DFT-r2SCAN run on tungsten silicide WSi2 in I4/mmm, #139, C11b structure, in compression along [110], other stresses relaxed finished: length of the most stretched Si–Si bond at 0% compressive strain = 2.576 Å, length of the most stretched Si–Si bond at 0.8% compressive strain = 2.581 Å, length of the most stretched Si–Si bond at 2% compressive strain = 2.589 Å, length of the most stretched Si–Si bond at 4% compressive strain = 2.605 Å, length of the most stretched Si–Si bond at 6% compressive strain = 2.625 Å, length of the most stretched Si–Si bond at 8% compressive strain = 2.650 Å
DFT-r2SCAN run on CoSi2 in Fm-3m, fluorite-type structure, under a constant hydrostatic tension of 2 GPa, in tension along [111], other stresses relaxed, stress and strain counted from the hydrostatic state finished: length of the most stretched Si–Si bond at 0% tensile strain = 2.666 Å, length of the most stretched Si–Si bond at 1% tensile strain = 2.684 Å, length of the most stretched Si–Si bond at 2.5% tensile strain = 2.713 Å, length of the most stretched Si–Si bond at 5% tensile strain = 2.764 Å, length of the most stretched Si–Si bond at 7.5% tensile strain = 2.827 Å, length of the most stretched Si–Si bond at 8.8% tensile strain = 2.861 Å
DFT-r2SCAN run on Si in Fd-3m, #227, under a constant hydrostatic pressure of 8 GPa, in shear on (111) along [11-2], other stresses relaxed, stress and strain counted from the hydrostatic state finished: Si–Si distance for the most elongated Si–Si neighbor pair under 0% shear strain = 2.301 Å, Si–Si distance for the most elongated Si–Si neighbor pair under 1.4% shear strain = 2.303 Å, Si–Si distance for the most elongated Si–Si neighbor pair under 3.5% shear strain = 2.307 Å, Si–Si distance for the most elongated Si–Si neighbor pair under 7% shear strain = 2.314 Å, Si–Si distance for the most elongated Si–Si neighbor pair under 10.5% shear strain = 2.319 Å, Si–Si distance for the most elongated Si–Si neighbor pair under 14% shear strain = 2.323 Å